DFT results

At the DFT (r2SCAN) level, BaSr2IrO5 [Immm] shows a density of 7.10 g/cm³, an energy above competing phases of 4 meV/atom, a cohesive energy of 5.37 eV/atom and a states at Fermi level of 0.21 per eV per atom.

According to r2SCAN+rVV10, F<sub>7</sub>LiV<sub>2</sub> [C222<sub>1</sub>] has a volume of 10.9 Å³ per atom.

According to r2SCAN+U fit to orders, mean field, KFeO2 [Pna21] (transition: Néel) has a mean-field Néel temperature by the fit to orders of 1267 K.

At the r2SCAN+U level, Cl<sub>4</sub>I<sub>2</sub>MnRe [C2] shows a density of 4.27 g/cm³ and an energy above competing phases of 37 meV/atom.